PrNiIn4 (Cmcm); r²SCAN; resistivity times mean free path along worst axis: 31.5 ×10⁻¹⁶ Ω m²
AgPd6Mn (P4/mmm); r²SCAN; resistivity times mean free path along worst axis: 13.4 ×10⁻¹⁶ Ω m²
CdCaGe (P-62m); r²SCAN; resistivity times mean free path along worst axis: 351 ×10⁻¹⁶ Ω m²
In2Cu4Sr (I4/mcm); r²SCAN; resistivity times mean free path along worst axis: 17.5 ×10⁻¹⁶ Ω m²
MgZr3Zn4 (I4/mmm); r²SCAN; resistivity times mean free path along worst axis: 37.3 ×10⁻¹⁶ Ω m²
In7AuCa2 (P-4m2); r²SCAN; resistivity times mean free path along worst axis: 83.7 ×10⁻¹⁶ Ω m²
Ru2Ca2B2C (C2/m); r²SCAN; resistivity times mean free path along worst axis: 47.5 ×10⁻¹⁶ Ω m²
MnNi9Si2 (P4/mmm); r²SCAN; resistivity times mean free path along worst axis: 15.8 ×10⁻¹⁶ Ω m²; spin polarisation of current: 52 %